We ran r²SCAN on ReRu4B5 (rhenium ruthenium boride) in Amm2 and found that its shear modulus is 191 GPa and its Young's modulus is 481 GPa.
When YbMgSn in P-62m is calculated with r²SCAN, the shear modulus is 37.7 GPa and the Young's modulus is 90 GPa.
When W3Re3Be2Si (tungsten rhenium beryllium silicide) in P-62m is calculated with r²SCAN, the shear modulus is 144 GPa and the Young's modulus is 372 GPa.
We ran r2SCAN+rVV10 on SrBe2N2 in I4/mcm and found that its shear modulus is 77 GPa and its Young's modulus is 190 GPa.
When Si in P6_122 is calculated with r²SCAN, the shear modulus is 50.4 GPa and the Young's modulus is 127 GPa. In the lab, Si (Fd-3m) shows a shear modulus of 65.97 GPa (298 K, quasi-isotropic). In the lab, Si (diamond, Fd-3m) shows a Young's modulus of 169 GPa (298 K, in the (111) plane).
When B82-Zr2Al is calculated with r²SCAN, the shear modulus is 59 GPa and the Young's modulus is 149 GPa.
When intermetallic EuIrAl3 in I4mm is calculated with r²SCAN, the shear modulus is 37 GPa and the Young's modulus is 98 GPa.
We ran r²SCAN on H1 La1 Ru1 Si1 in P4/nmm and found that its shear modulus is 61 GPa and its Young's modulus is 150 GPa.
We ran r²SCAN on U2Hf in P6/mmm (no spin) and found that its shear modulus is 102 GPa and its Young's modulus is 237 GPa.
When BaZrN2 (barium zirconium nitride) in P4/nmm is calculated with r²SCAN, the shear modulus is 43 GPa and the Young's modulus is 113 GPa.
We ran r2SCAN+rVV10 on RbLuS2 (rubidium lutetium sulfide) in R-3m and found that its shear modulus is 33 GPa and its Young's modulus is 81 GPa.
When SrHfS2 (strontium hafnium sulfide) in P6_3/mmc is calculated with r2SCAN+rVV10, the shear modulus is 61 GPa and the Young's modulus is 151 GPa.
We ran r²SCAN on L10 PdCd and found that its shear modulus is 46 GPa and its Young's modulus is 124 GPa.
When intermetallic Pt2RhGa in I4/mmm (spin-paired calculation) is calculated with r²SCAN, the shear modulus is 34 GPa and the Young's modulus is 96 GPa.
When matlockite-type YOCl is calculated with r2SCAN+rVV10, the shear modulus is 42 GPa and the Young's modulus is 108 GPa.
When Pd3Pt3Sn2Si (palladium platinum tin silicide) in P-62m (spin-paired calculation) is calculated with r²SCAN, the shear modulus is 50 GPa and the Young's modulus is 136 GPa.